DFT results

At the optB88-vdW level, Li<sub>2</sub>SiSSe<sub>2</sub> (#36) shows a m<sub>e</sub>* of 0.59 mₑ.
According to r2SCAN, YInSTe (#160) (remark: doubtful) has a m<sub>e</sub>* of 0.71 mₑ.
At the r2SCAN level, Sr3ZnO4 (I-42m) shows a m<sub>e</sub>* of 0.41 mₑ.
According to LDA, Sc2ZnSnO6 (R3) has a m<sub>e</sub>* of 0.45 mₑ.
According to r2SCAN+D3(BJ)-ATM, Ag<sub>2</sub>InGaBr<sub>4</sub>I<sub>4</sub> (#1) has a m<sub>e</sub>* of 0.53 mₑ.
At the PBEsol level, Hg2SnSiP4 (I-4) shows a m<sub>e</sub>* of 0.04 mₑ.
According to r2SCAN+rVV10, Al<sub>2</sub>CO (aluminium monoxycarbide) (#166) has a m<sub>e</sub>* of 0.30 mₑ.
According to mTASK, Na<sub>2</sub>Ga<sub>2</sub>TeSe<sub>3</sub> (#5) has a m<sub>e</sub>* of 0.70 mₑ.
According to PBEsol, BaCa<sub>2</sub>Sb<sub>2</sub> (#164) has a m<sub>e</sub>* of 0.50 mₑ.
According to HSE06, PbSn<sub>2</sub>ZnSe<sub>4</sub> (#8) (remark: doubtful) has a m<sub>e</sub>* of 0.27 mₑ.
According to r2SCAN+rVV10, ZrW2O8 (P-3m1) (remark: doubtful: it relaxed to a cell whose proportions differ from the given one's by over 8%) has a m<sub>e</sub>* of 0.80 mₑ.
According to TASK, Sr<sub>2</sub>PbS<sub>3</sub> (#164) has a m<sub>e</sub>* of 0.46 mₑ.
According to LDA, YScInN<sub>3</sub> (#107) (remark: doubtful) has a m<sub>e</sub>* of 0.26 mₑ.
According to AK13, Na<sub>2</sub>ScInCl<sub>6</sub> (#146) (remark: doubtful) has a m<sub>e</sub>* of 5.83 mₑ.
According to HISS, Rb<sub>2</sub>Pb<sub>2</sub>S<sub>3</sub> (#12) has a m<sub>e</sub>* of 0.79 mₑ.
At the r2SCAN level, Cu<sub>2</sub>ZnGeTeS<sub>3</sub> (#8) shows a m<sub>e</sub>* of 0.13 mₑ.